Within r²SCAN, La0.5Ni0.44P0.06 glass (remark: a learned potential made the glass) is found to have a phonon heat capacity C_v(500 K) in the harmonic approximation of 0.254 kJ/(kg K) and a phonon heat capacity C_v(600 K) in the harmonic approximation of 0.255 kJ/(kg K).
Within HSE, a Nb_Si center in O-Si-N glass (36.4 at.% Si and 18.2 at.% N, balance O) (mean over sites) (remark: this method missed its lab check in oxides; a learned potential made the glass; HSE06 spreads holes too much in silica) is found to have an unrelaxed charge transition level from E_VBM, +1 → 0 in the +1 geometry of 3.32 eV, a vertical transition level (+1 → 0), depth below the conduction band minimum of 2.14 eV, an unrelaxed charge transition level from E_VBM, 0 → +1 in the 0 geometry of 1.18 eV, a vertical transition level (0 → +1), depth below the conduction band minimum of 4.27 eV, an unrelaxed charge transition level from E_VBM, 0 → -1 in the 0 geometry of 5.45 eV and a vertical transition level (0 → -1), depth below the conduction band minimum of 0.00 eV.